First-principles data

* Sc4WRu5 (110) (space group P4/mmm, tetragonal), d_slab = 8.9 Å: DFT-HSE06 workfunction 4.1 eV